HSE03 gives Pb2HfTiO6 (space group I4mm, #107) (under an applied pressure of 2.5 GPa) a theoretical lowest direct bandgap of 3.589 eV. GGA-PBE predicts that YScSi2O7 (space group C2, #5) ([010], [100] shear strain component = +5.4%) has a theoretical lowest direct bandgap of 5.038 eV. mBJ predicts that Ag3PO3 (space group R3c, #161) (lattice fixed to that of Ag3AsO3) has a theoretical lowest direct bandgap of 2.317 eV. HSE06@PBE gives Ge2SiN4 (space group P21/m) (+1% biaxial strain in the (001) plane) a theoretical lowest direct bandgap of 4.589 eV. r²SCAN predicts that H2ZnSO5 (space group P-1, #2) (under biaxial strain of -2.4% in the (100) plane) has a theoretical lowest direct bandgap of 5.361 eV. PBE0 predicts that InGaO3 (space group R3c, #161) ((0001)-plane biaxial strain: +1.6%, cell clamped out of plane) has a theoretical lowest direct bandgap of 3.888 eV. Measurements on unstrained InGaO3 (β-Ga2O3 type, C2/m) find a band gap of 3.3 eV (approximate). HSE gives SiC7 (space group P-43m, #215) a theoretical lowest direct bandgap of 4.001 eV. HSE06@PBE predicts that Ga5AlP6 (space group Cm, #8) has a theoretical lowest direct bandgap of 2.428 eV.